Calculated properties

bare GaN(000$\bar{1}$)-2×2 surface with Ga adatoms, neutral As atom on N's site, 1.05 nm² slab cell; r²SCAN+rVV10; mean length of the As atom's bonds to the host (in the top atomic layer (a site that bears an adatom)) 2.46 Å; mean As–host bond distance, first atomic layer (threefold site) 2.36 Å; ⟨d(As–host)⟩ for As in atomic layer 3 2.34 Å; average As bond length to host neighbours, 5th atomic layer 2.26 Å
bare InN(0001)-2×2 surface with In adatoms, neutral As atom on N's site, 1.30 nm² slab cell; r²SCAN+rVV10; bond length averaged over all bonds from a second-atomic-layer As atom to the host lattice 2.58 Å; average As–host bond length for As in the sixth atomic layer 2.49 Å